Calculated properties

Q: What does DFT (PBE) give for strontium stannate (space group Imma) (at 7.5 GPa)?
A: The enthalpy relative to the Pm-3m phase is -47.79 meV per atom.

Task: estimate the PET-OMat-S (machine-learned potential) result for lead hafnate (space group P4mm) (at 4 GPa).
Answer: enthalpy relative to the Pm-3m phase -19.47 meV per atom

Task: estimate the DFT (PBE) result for rhombohedral barium titanate (at 4 GPa).
Answer: enthalpy relative to the Pm-3m phase -6.64 meV per atom

Task: estimate the DFT (PBE) result for cubic strontium zirconate (space group Pm-3m) (input symmetry: Pmmm, pressure: 5 GPa).
Answer: enthalpy relative to the Pm-3m phase 0.00 meV per atom